Calculated properties

Crystal; Symmetry; Case; Functional; Remark; m_e* [m_0]
C2H6Hg2O6S2; C2/c; under an applied pressure of 6 GPa; r2SCAN+D3(BJ); doubtful; 0.71
SrYAuSe3; Cmcm; -; r2SCAN; -; 0.23